Simulation summary

formula  space group  case  theory  remark  substitutional energy [eV]
Ga2Te3  I4_1md  silicon-on-gallium substitution (Si_{Ga}), 1 out of 12  r²SCAN+D3(BJ)-ATM  doubtful: it includes the strain energy of another functional's geometry  1.75